BaSrHfZrO6 [No. 129] was studied in MACE-MPA-0+D3(BJ) (machine-learned potential) (remark: doubtful: the cell and its end members may not have kept one structure), where its excess enthalpy over a mechanical mixture of P4/mmm BaSrHf2O6 and P4/mmm BaSrZr2O6 equals 0.509 meV per atom.
Ba2Sr2HfZr3O12 [P4mm] was studied in PBEsol (remark: doubtful: the cell and its end members may not have kept one structure), where its excess enthalpy over a mechanical mixture of P4/mmm BaSrHf2O6 and P4/mmm BaSrZr2O6 equals 0.159 meV per atom.